Simulation summary

rhombohedral Ag₂AuNi [R3m, #160]
functional: SOGGA
calculated E_gap: 0.0 eV

orthorhombic AgNa₂P [Cmcm, #63]
functional: evGW0@r2SCAN
calculated E_gap: 1.1 eV

tetragonal NaCs₂AsBr₂Cl₄ [I4/mmm, #139]
functional: DD-PBE0
calculated E_gap: 4.7 eV

Rh2IrSb [I4/mmm], on the lattice of Rh2CoSb
functional: HISS
calculated E_gap: 0.0 eV

Ta5Pt [C2/m], -0.75% biaxial strain in the (100) plane
functional: HSE06
calculated E_gap: 0.0 eV

monoclinic Al₂Si₂O₇ [C2/m, #12]
functional: HSE06
calculated E_gap: 7.3 eV

orthorhombic CuCsSe [Cmcm, #63], +2.4% uniaxial strain along [100], other dimensions held
functional: PBE0+SOC
calculated E_gap: 3.4 eV

trigonal Mg₂SiO₄ (magnesium orthosilicate) [P3̄m1, #164], +2% biaxial strain in the (0001) plane
functional: r2SCAN+D3(BJ)-ATM
calculated E_gap: 5.5 eV
experiment: unstrained Mg2SiO4 (forsterite, Pnma): band gap = 8.7 eV (300 K, normal-incidence specular reflectance)

tetragonal ordered Ga₀.₂Al₀.₈P [I4̄, #82], +1.6% biaxial strain in the (001) plane, other dimensions held
functional: DD-RSH-CAM
calculated E_gap: 2.3 eV

cubic HfNH [F4̄3m, #216]
functional: MN15
calculated E_gap: 4.6 eV

hexagonal Zn₄YAg [P6/mmm, #191]
functional: HSE06
calculated E_gap: 0.0 eV

LiYRhSb [F-43m], on the lattice of LiScRhSb
functional: MS2
calculated E_gap: 1.1 eV

tetragonal GaZn₂YMg [I4̄m2, #119], on the lattice of MgYZn2Pb
functional: PBEsol
calculated E_gap: 0.0 eV

Nb2Mo2CN3 [P3m1]
functional: LDA (VWN)
calculated E_gap: 0.0 eV

ZrTi [P-3m1], 4 + 4 superlattice
functional: HSE06
calculated E_gap: 0.0 eV

monoclinic La₄Se₃SCl₄ [Pm, #6], +2.4% biaxial strain in the (001) plane, other dimensions held
functional: HSE06
calculated E_gap: 2.3 eV

monoclinic ZrSrSi₂O₇ [C2, #5]
functional: PBE0
calculated E_gap: 7.3 eV

trigonal ordered Hf₀.₂Zr₀.₈Se₂ [P3̄m1, #164]
functional: LDA
calculated E_gap: 0.2 eV

rhombohedral In₅P₂AsBi₂ [R3m, #160]
functional: HISS
calculated E_gap: 0.0 eV

rhombohedral HfSi₅C₆ [R3, #146]
functional: r²SCAN
calculated E_gap: 1.7 eV

elpasolite LuNaCs₂F₆
functional: HSE06
calculated E_gap: 8.8 eV

AlGa3P4 [Amm2]
functional: PBEsol
calculated E_gap: 0.9 eV

rhombohedral BaTiF₆ (barium hexafluorotitanate) [R3̄m, #166], +1.2% uniaxial strain along [11-20]
functional: evGW@r2SCAN
calculated E_gap: 10.8 eV

trigonal Mo₂Hf₃TiC₃ [P3m1, #156]
functional: r²SCAN
calculated E_gap: 0.0 eV